BCa₃N₃ in P4/mmm, +1.5% uniaxial strain parallel to [100] by HSE06@PBE -> theoretical smallest direct gap 1.564 eV
ferroelectric orthorhombic hafnium dioxide, -0.8% uniaxial strain parallel to [010] by revTPSS -> theoretical smallest direct gap 4.714 eV; vs measured: unstrained HfO2 (phase not stated): smallest direct gap 5.9 eV
HO₃PSn, sheet by LAK -> theoretical smallest direct gap 4.507 eV
GeMgN₄SiSn in Cm by DFT (LDA) -> theoretical smallest direct gap 1.599 eV